Simulation summary

[r²SCAN+rVV10] amorphous Hf52Y48 oxide (remark: a learned potential made the glass; this method failed its lab check; its conductivities tend to be low): Allen-Feldman thermal conductivity at 600 K = 0.998 W m-1 K-1
[r²SCAN+rVV10] a-Hf0.52Nb0.23Al0.14La0.11O1.99 (remark: a learned potential made the glass; this method failed its lab check; its conductivities tend to be low): Allen-Feldman thermal conductivity at 600 K = 0.940 W m-1 K-1
[r²SCAN+rVV10] a-ZrHfLaOxNy (Zr:Hf:La = 56:37:7, O:N = 65:35) (remark: a learned potential made the glass; this method failed its lab check; its conductivities tend to be low): Allen-Feldman thermal conductivity at 100 K = 0.422 W m-1 K-1, Allen-Feldman thermal conductivity at 150 K = 0.582 W m-1 K-1, Allen-Feldman thermal conductivity at 200 K = 0.700 W m-1 K-1, Allen-Feldman thermal conductivity at 250 K = 0.785 W m-1 K-1, Allen-Feldman thermal conductivity at 400 K = 0.920 W m-1 K-1, Allen-Feldman thermal conductivity at 500 K = 0.961 W m-1 K-1
[r²SCAN+rVV10] a-Si0.33Te0.49Se0.18 (remark: a learned potential made the glass; this method failed its lab check; its conductivities tend to be low): Allen-Feldman thermal conductivity at 600 K = 0.120 W m-1 K-1
[r²SCAN+rVV10] a-Ge0.15Te0.18Se0.67 (remark: a learned potential made the glass; this method failed its lab check; its conductivities tend to be low): Allen-Feldman thermal conductivity at 100 K = 0.117 W m-1 K-1, Allen-Feldman thermal conductivity at 150 K = 0.122 W m-1 K-1, Allen-Feldman thermal conductivity at 200 K = 0.124 W m-1 K-1, Allen-Feldman thermal conductivity at 250 K = 0.125 W m-1 K-1, Allen-Feldman thermal conductivity at 400 K = 0.126 W m-1 K-1, Allen-Feldman thermal conductivity at 500 K = 0.127 W m-1 K-1
[r²SCAN+rVV10] a-Si0.76Al0.24O1.88 (remark: a learned potential made the glass; the cells have voids; this method failed its lab check; its conductivities tend to be low): Allen-Feldman thermal conductivity at 100 K = 0.439 W m-1 K-1, Allen-Feldman thermal conductivity at 150 K = 0.615 W m-1 K-1, Allen-Feldman thermal conductivity at 200 K = 0.740 W m-1 K-1, Allen-Feldman thermal conductivity at 250 K = 0.832 W m-1 K-1, Allen-Feldman thermal conductivity at 400 K = 0.997 W m-1 K-1, Allen-Feldman thermal conductivity at 500 K = 1.06 W m-1 K-1
[r²SCAN+rVV10] a-Hf0.6Ta0.29Al0.11O2.09 (remark: a learned potential made the glass; this method failed its lab check; its conductivities tend to be low): Allen-Feldman thermal conductivity at 100 K = 0.378 W m-1 K-1, Allen-Feldman thermal conductivity at 150 K = 0.522 W m-1 K-1, Allen-Feldman thermal conductivity at 200 K = 0.634 W m-1 K-1, Allen-Feldman thermal conductivity at 250 K = 0.718 W m-1 K-1, Allen-Feldman thermal conductivity at 400 K = 0.859 W m-1 K-1, Allen-Feldman thermal conductivity at 500 K = 0.905 W m-1 K-1
[r²SCAN+rVV10] a-AlHfZrYOxNy (Al:Hf:Zr:Y = 63:15:15:7, O:N = 60:40) (remark: a learned potential made the glass; this method failed its lab check; its conductivities tend to be low): Allen-Feldman thermal conductivity at 100 K = 0.404 W m-1 K-1, Allen-Feldman thermal conductivity at 150 K = 0.606 W m-1 K-1, Allen-Feldman thermal conductivity at 200 K = 0.762 W m-1 K-1, Allen-Feldman thermal conductivity at 250 K = 0.878 W m-1 K-1, Allen-Feldman thermal conductivity at 400 K = 1.08 W m-1 K-1, Allen-Feldman thermal conductivity at 500 K = 1.14 W m-1 K-1